## LiPtIn2 in Fm-3m
r2SCAN results
mass density: 10.24 g cm⁻³
energy above the convex hull of competing phases: 21 meV per atom
cohesion energy: 3.61 eV atom⁻¹
N(E_F): 0.23 per eV per atom

## tetragonal dimolybdenum boride in I4/mcm
r2SCAN+rVV10 results
mass density: 9.29 g cm⁻³
cohesion energy: 6.44 eV atom⁻¹
N(E_F): 0.655 per eV per atom
measured: density = 9.26 g/cm³ (tetragonal)

## Ca15CuS16 in I4/mmm
HSE06 results
mass density: 2.69 g cm⁻³

## Sr2CuO2Cl in R-3m
r2SCAN+rVV10 results
mass density: 4.05 g cm⁻³
energy above the convex hull of competing phases: 30 meV per atom
cohesion energy: 4.92 eV atom⁻¹

## Lu2Ir2Ga in Immm
r2SCAN results
mass density: 13.96 g cm⁻³
cohesion energy: 6.13 eV atom⁻¹
N(E_F): 0.404 per eV per atom

## CaRhSn2 in Cmcm
r2SCAN+rVV10 results
mass density: 7.22 g cm⁻³
energy above the convex hull of competing phases: -40 meV per atom
cohesion energy: 4.47 eV atom⁻¹
N(E_F): 0.34 per eV per atom

## HfSi31 in I-43m
HSE06 results
mass density: 2.64 g cm⁻³

## LaRhIn2 in Cmcm
r2SCAN+rVV10 results
mass density: 8.56 g cm⁻³
energy above the convex hull of competing phases: -48 meV per atom
cohesion energy: 4.61 eV atom⁻¹
N(E_F): 0.40 per eV per atom

## YGaI in P-3m1
r2SCAN+rVV10 results
mass density: 5.53 g cm⁻³
energy above the convex hull of competing phases: -72 meV per atom
cohesion energy: 4.17 eV atom⁻¹
N(E_F): 0.21 per eV per atom